crystal  space group  case  theory  remark  result
Ga4AsPSb2  I-4  +1.5% uniaxial strain along [100], other dimensions held  DFT-PBEsol  without LO-TO splitting  top zone-centre optical mode 332 cm^-1
ZrTi3S8  R-3m  -  WC  -  G_Hill 32.62 GPa; Hill-averaged Young's modulus 80.68 GPa; largest normal-mode wavenumber at the simulation cell's Brillouin-zone center 371.8 cm^-1; Poisson's ratio νH in the Hill approximation 0.237; polycrystalline longitudinal sound velocity 5.236 km s⁻¹; isotropic aggregate VS 3.075 km s⁻¹